Pb4CdS2Te3 in #8 (1 GPa) was studied in DFT (r2SCAN), where its cell parameter a equals 14.82 angstrom, its unit-cell parameter b equals 4.317 angstrom, its c-axis lattice parameter equals 10.55 angstrom, its crystal density equals 7.693 g/cm^3, its mean distance to the closest neighbouring atom equals 2.898 angstrom and its d_min(Te–first shell) equals 2.892 angstrom.
Within DFT (r2SCAN), Y4Pt3Ga in Pmm2 (+2% biaxial strain in the (001) plane) is found to have a cell parameter a of 3.893 angstrom, a unit-cell parameter b of 4.503 angstrom, a c-axis lattice parameter of 10.46 angstrom, a crystal density of 9.149 g/cm^3, a mean distance to the closest neighbouring atom of 2.856 angstrom and a d_min(Ga–first shell) of 2.759 angstrom.
Cd2BiPO6 in #36 was studied in DFT (PBEsol), where its cell parameter a equals 8.550 angstrom, its unit-cell parameter b equals 11.30 angstrom, its c-axis lattice parameter equals 5.532 angstrom, its crystal density equals 6.966 g/cm^3 and its mean distance to the closest neighbouring atom equals 1.889 angstrom.
Within hybrid DFT (HSE06), Be2Mg3Se2Te3 in #160 (+1% isotropic strain within the (0001) plane) is found to have a cell parameter a of 4.202 angstrom, a c-axis lattice parameter of 52.11 angstrom, a crystal density of 3.949 g/cm^3, a mean distance to the closest neighbouring atom of 2.509 angstrom, a d_min(Te–first shell) of 2.412 angstrom and a maximum first-shell Te–neighbour separation r_max of 2.787 angstrom.